Simulation summary

r2SCAN meta-GGA gives Sr₆Ag₃Al₂Sn [#5] a mean nearest-neighbour (NN) distance of aluminum for a coordination number of 2 of 2.685 Å and a mean nearest-neighbour (NN) distance of tin for a coordination number of 2 of 2.904 Å.